formula  space group  system  functional  result
Cu$_2$HgSiS$_4$  I$\bar{4}$2m  at 8 GPa  r²SCANh  computed energy gap 1.70 eV
Pt$_3$AgRu$_4$  P2/m  -  PBEsol  cell volume per atom 14.3 Å³/atom